amorphous Si3N4 with 4.3 × 10¹⁴ F/cm² and 4.3 × 10¹⁴ NH/cm², etch step (*N)3SiF + HCl(g) → (*N)2SiClF + *NH (HCl breaking the Si-N back bond), central Si with r(Si–F) = 1.58 Å and r(Si–N) = 1.73, 1.77, 1.80 Å before reaction, scissile bond 1.77 Å, A_cell = 1.16 nm²; RPBE//r2SCAN+rVV10 (remark: not checked against measurements; its edge-sharing tetrahedra may be unusually reactive; one patch of a glass that a learned potential made; one site of one small amorphous model; the surface is metastable, as it has a lower form); energy of the product state with respect to the non-interacting reactants: 0.80 eV
gas-phase electron-impact dissociative ionization e + SiH2Br → SiH2⁺ + Br + 2e; ωB97M-V//ωB97X-D3(BJ) (remark: not checked against measurements); reaction threshold energy from thermochemistry at 0 K: 11.89 eV